Simulation summary

crystal, method, remark, result
orthorhombic perovskite NaMgF3(001)/pyrochlore La2Zr2O7(110) interface, r2SCAN+rVV10, -, interfacial work of separation 0.758 J m⁻²; shortest interatomic distance across the interface 2.09 Å; interfacial dipole energy 0.374 eV
"orthorhombic Ru4Si3(001)/orthorhombic AlGaN2(110) [wurtzite (10-10)] interface, lattice match 2", r2SCAN+rVV10, this method failed a lab check: work of separation, interfacial work of separation 2.62 J m⁻²